Computed values

Compound & Case & Theory & Remark & Mean position of the second-lowest minority-spin-channel W-d state in the conduction band with respect to the valence-band top [eV] & Energy of the bottom of the second-lowest minority-spin tungsten d level in the conduction band above the valence-band maximum [eV] & top of the second-lowest minority-spin W d state within the conduction band, measured from the VBM [eV] & Occupation of the second-lowest resonant W d level in the conduction band, spin-minority channel [%] & W share of the second-lowest minority-spin W d level in the conduction band [%] \\
\hline
substitutionally W-doped MgZnO$_2$ (Pmc21, 6.25% of Mg sites, 1.3×10²¹ cm⁻³) & ordered alloy, periodic neutral dopants, undoped r2SCAN lattice, site symmetry m, no SOC & HSE06 on r2SCAN geometries & not checked against measurements; another form is close in energy, and other methods may prefer it & 6.60 & 6.25 & 7.08 & 0.0 & 52 \\